Simulation summary

Q: What does rev-vdW-DF2 give for SiH(CH<sub>3</sub>)<sub>3</sub>* → Si(CH<sub>3</sub>)<sub>3</sub>* + H* on Ru(0001) already carrying 5.9 × 10¹⁴ Cl adatoms/cm² (surface cell area 1.02 nm²) (remark: this method missed its lab check on clean surfaces' barriers; the clean surface's value is doubtful; it binds differently on the clean surface)?
A: The ΔE<sub>TS</sub> relative to the clean surface (gas-phase reference for both) is -0.18 eV.

Task: estimate the optB88-vdW//rev-vdW-DF2 result for the reaction Rh(MeCp)(chd)* → Rh(MeCp)* + chd* on Rh(211) precovered with 7.3 CO per nm² (1.78 nm² cell, chd: 1,3-cyclohexadiene) (remark: the same calculation in rev-vdW-DF2 missed its lab check on clean surfaces' barriers; the saddle has no imaginary mode on a rigid slab; the layer rearranges into a higher form than its reference, and a lower one may exist; the saddle is mainly another motion than the bond's breaking; the clean surface's value is doubtful; it binds differently on the clean surface).
Answer: ΔE<sub>TS</sub> relative to the clean surface (gas-phase reference for both) 2.10 eV

Q: What does r2SCAN+rVV10//rev-vdW-DF2 give for surface reaction SiH<sub>3</sub>CH<sub>3</sub>* → CH<sub>3</sub>* + SiH<sub>3</sub>* over Si-terminated C54-phase TiSi<sub>2</sub>(111) pre-covered by 3.7 adsorbed N(CH<sub>3</sub>)<sub>2</sub> per square nanometre (surface cell area 1.36 nm²) (remark: the same calculation in rev-vdW-DF2 missed its lab check on clean surfaces' barriers; the layer rearranges into a higher form than its reference, and a lower one may exist; it binds differently on the clean surface)?
A: The ΔE<sub>TS</sub> relative to the clean surface (gas-phase reference for both) is 1.28 eV.

Q: What does rev-vdW-DF2 give for the reaction Mo(C6H6)(CO)3* + O* → Mo(CO)3* + cyclo[CH(O)CHCHCHCHCH]* on Mo(110) precovered with 9.1 O per nm² (1.75 nm² cell) (remark: this method missed its lab check on clean surfaces' barriers; the path's real top is probably higher; only an estimate, as no saddle converged; the clean surface's cell may differ in width; the clean surface's value is doubtful)?
A: The ΔE<sub>TS</sub> relative to the clean surface (gas-phase reference for both) is 2.37 eV.

Task: estimate the r2SCAN+rVV10//rev-vdW-DF2 result for HCl(ad) → Cl(ad) + H(ad) on the Si-terminated NbSi<sub>2</sub>(10-12) slab pre-dosed with 13.7 F per nm² (surface cell area 1.53 nm²) (remark: the same calculation in rev-vdW-DF2 missed its lab check on clean surfaces' barriers; the surface itself rearranges; the layer rearranges into a higher form than its reference, and a lower one may exist; may include a further rebuilding of the surface; the clean surface was searched harder than the layer; the clean surface's value is doubtful).
Answer: ΔE<sub>TS</sub> relative to the clean surface (gas-phase reference for both) 0.27 eV

Q: What does RPBE//rev-vdW-DF2 give for the reaction Ir(cyclo[CCHCHCHCH])* → Ir* + cyclo[CCHCHCHCH]* on Si-terminated IrSi(011) (axes b < a < c) precovered with 15.3 Si per nm² (1.57 nm² cell) (remark: the saddle has no imaginary mode on a rigid slab; the layer is metastable)?
A: The ΔE<sub>TS</sub> relative to the clean surface (gas-phase reference for both) is -1.65 eV.

Q: What does rev-vdW-DF2 give for SiHCl<sub>3</sub>* → SiHCl<sub>2</sub>* + Cl* on the Si-terminated tetragonal MoSi<sub>2</sub>(112) surface with 4.0 PF<sub>3</sub>/nm² preadsorbed (surface cell area 1.24 nm²) (remark: this method missed its lab check on clean surfaces' barriers; the layer has a lower arrangement that the search missed; the search may have missed a lower arrangement of the layer; only an estimate, as no saddle converged; it binds differently on the clean surface)?
A: The ΔE<sub>TS</sub> relative to the clean surface (gas-phase reference for both) is 0.07 eV.

Task: estimate the optB88-vdW//rev-vdW-DF2 result for the surface reaction SiH<sub>3</sub>N(CH<sub>3</sub>)<sub>2</sub>* → SiH<sub>2</sub>N(CH<sub>3</sub>)<sub>2</sub>* + H* over PtSi(011), Si-terminated, axes b < a < c, with a preadsorbed Cl density of 6.3 per nm² (surface cell area 1.58 nm²) (remark: the same calculation in rev-vdW-DF2 missed its lab check on clean surfaces' barriers; it binds differently on the clean surface).
Answer: ΔE<sub>TS</sub> relative to the clean surface (gas-phase reference for both) 1.51 eV

Q: What does rev-vdW-DF2 give for the reaction SiH3CH3* → CH3* + SiH3* on Si-terminated MnP-type RhSi(011) (axes b < a < c) precovered with 4.4 PF3 per nm² (1.58 nm² cell) (remark: this method missed its lab check on clean surfaces' barriers; only an estimate, as no saddle converged; it binds differently on the clean surface)?
A: The ΔE<sub>TS</sub> relative to the clean surface (gas-phase reference for both) is 0.63 eV.

Task: estimate the optB88-vdW//rev-vdW-DF2 result for Ir(acac)(CO)<sub>2</sub>* = Ir(acac)(CO)* + CO* on B-covered Ir(111), 23.0 B per nm² (1.61 nm² cell, acac: acetylacetonate) (remark: the same calculation in rev-vdW-DF2 missed its lab check on clean surfaces' barriers; the layer has a lower arrangement that the search missed; the barrier may be far too high, as the path may not begin at the reactant's lowest pose; the surface itself rearranges; the search may have missed a lower arrangement of the layer; it binds differently on the clean surface).
Answer: ΔE<sub>TS</sub> relative to the clean surface (gas-phase reference for both) 0.64 eV

Q: What does r2SCAN+rVV10//rev-vdW-DF2 give for N(CH<sub>3</sub>)<sub>2</sub> elimination from Al(N(CH<sub>3</sub>)<sub>2</sub>)3* to Al(N(CH<sub>3</sub>)<sub>2</sub>)2* + N(CH<sub>3</sub>)<sub>2</sub>* on Al/Sc-terminated Al<sub>3</sub>Sc(111) with a Br precoverage of 7.9 per nm² (surface cell area 2.03 nm²) (remark: the same calculation in rev-vdW-DF2 missed its lab check on clean surfaces' barriers; the surface itself rearranges; the layer rearranges into a higher form than its reference, and a lower one may exist; only an estimate, as no saddle converged; it binds differently on the clean surface)?
A: The ΔE<sub>TS</sub> relative to the clean surface (gas-phase reference for both) is 3.04 eV.

Task: estimate the rev-vdW-DF2 result for the reaction NiCp(NO)* + H* → Ni(NO)* + CpH* on Ni/Si-terminated NiSi(111) precovered with 2.6 H per nm² (1.16 nm² cell) (remark: this method missed its lab check on clean surfaces' barriers; the layer rearranges into a higher form than its reference, and a lower one may exist; a lower path, on which other bonds change too, may exist; the clean surface's value is doubtful; only an estimate, as no saddle converged; further bonds break past the saddle).
Answer: ΔE<sub>TS</sub> relative to the clean surface (gas-phase reference for both) 1.10 eV

Task: estimate the rev-vdW-DF2 result for OH* → H* + O*, RhAl(110), Al/Rh-terminated, 8.9 O·nm⁻² pre-adsorbed (surface cell area 1.01 nm²) (remark: this method missed its lab check on clean surfaces' barriers; the barrier may be too high, as the path starts above the reactants' lowest state; the surface itself rearranges; the layer rearranges into a higher form than its reference, and a lower one may exist; may include a further rebuilding of the surface).
Answer: ΔE<sub>TS</sub> relative to the clean surface (gas-phase reference for both) 0.45 eV

Task: estimate the r2SCAN+rVV10//rev-vdW-DF2 result for the reaction Al(CH3)2Cl* → Al(CH3)2* + Cl* on Al-terminated RuAl(100) precovered with 1.9 chd per nm² (1.61 nm² cell, chd: 1,3-cyclohexadiene) (remark: the same calculation in rev-vdW-DF2 missed its lab check on clean surfaces' barriers; the clean surface's cell may differ in width).
Answer: ΔE<sub>TS</sub> relative to the clean surface (gas-phase reference for both) -0.06 eV

Q: What does rev-vdW-DF2 give for the reaction SiH3CH3* → SiH2CH3* + H* on Si-terminated CoSi2(111) precovered with 4.0 (Cp) per nm² (1.49 nm² cell) (remark: this method missed its lab check on clean surfaces' barriers; the layer has a lower arrangement that the search missed; the barrier may be too high, as the path starts above the reactants' lowest state; the saddle is mainly another motion than the bond's breaking; the clean surface's cell may differ in width; it binds differently on the clean surface)?
A: The ΔE<sub>TS</sub> relative to the clean surface (gas-phase reference for both) is 0.80 eV.

Q: What does RPBE//rev-vdW-DF2 give for the Ni(CH<sub>2</sub>CHCH<sub>2</sub>)<sub>2</sub>* → Ni(CH<sub>2</sub>CHCH<sub>2</sub>)(CH<sub>2</sub>CCH<sub>2</sub>)* + H* step on Si-terminated NiSi<sub>2</sub>(111) at a CH<sub>2</sub>CHCH<sub>2</sub> precoverage of 5.2 nm⁻² (surface cell area 1.15 nm²) (remark: the layer has a lower arrangement that the search missed; the surface itself rearranges; the search may have missed a lower arrangement of the layer; it binds differently on the clean surface)?
A: The ΔE<sub>TS</sub> relative to the clean surface (gas-phase reference for both) is 4.19 eV.

Task: estimate the RPBE//rev-vdW-DF2 result for the elementary step SiH<sub>4</sub>* → SiH<sub>3</sub>* + H* on the Si termination of TaSi<sub>2</sub>(10-12) at 6.5 nm⁻² I precoverage (surface cell area 1.53 nm²) (remark: the barrier may be far too high, as the path may not begin at the reactant's lowest pose; the surface itself rearranges; the layer rearranges into a higher form than its reference, and a lower one may exist; the search may have missed a lower arrangement of the layer; getting through the layer probably has a higher barrier; it binds differently on the clean surface).
Answer: ΔE<sub>TS</sub> relative to the clean surface (gas-phase reference for both) 1.99 eV

Task: estimate the optB88-vdW//rev-vdW-DF2 result for Si<sub>2</sub>H<sub>6</sub>* splitting into 2 SiH<sub>3</sub>* on Si-terminated Mo<sub>3</sub>Si(110) precovered with 7.4 Br per nm² (surface cell area 1.35 nm²) (remark: the same calculation in rev-vdW-DF2 missed its lab check on clean surfaces' barriers; the saddle has no imaginary mode on a rigid slab; the layer rearranges into a higher form than its reference, and a lower one may exist; the saddle is mainly another motion than the bond's breaking; it binds differently on the clean surface; the clean surface's value is doubtful).
Answer: ΔE<sub>TS</sub> relative to the clean surface (gas-phase reference for both) 4.60 eV

Task: estimate the r2SCAN+rVV10//rev-vdW-DF2 result for the reaction TiCpCl3* → TiCpCl2* + Cl* on Al-terminated Al3Ti(110) precovered with 17.1 H per nm² (surface cell area 1.4 nm²) (remark: the same calculation in rev-vdW-DF2 missed its lab check on clean surfaces' barriers; the layer rearranges into a higher form than its reference, and a lower one may exist; the search may have missed a lower arrangement of the layer; it binds differently on the clean surface).
Answer: ΔE<sub>TS</sub> relative to the clean surface (gas-phase reference for both) -0.55 eV